rev-vdW-DF2//r2SCAN+rVV10 gives the reaction O-[C3H9Si]* + Ru(EtCp)2 → O-Ru(EtCp)* + [C3H9Si]EtCp (Ru(EtCp)2 = bis(ethylcyclopentadienyl)ruthenium) at a full inhibitor layer of (dimethylamino)trimethylsilane (bound by SiMe3(NMe2) + H* → SiC3H9* + C2H7N; 2.5 per nm²) on α-cristobalite SiO2(101) with 4.9 single silanols per nm² (1.63 nm² cell) (remark: not checked against measurements; from a constrained structure, not a true saddle) a ΔE_TS (vs. separated reactants) of 4.61 eV and an activation energy E_a referenced to the adsorbed state of 5.16 eV.